With DD-r2SCANH with spin-orbit coupling, we obtain for Lu2CI2 in No. 166 a calculated VBM–CBM gap of 1.02 eV.
Calculations on AlMo(BO3)2 in R-3 with r2SCAN+U yield a calculated VBM–CBM gap of 4.31 eV.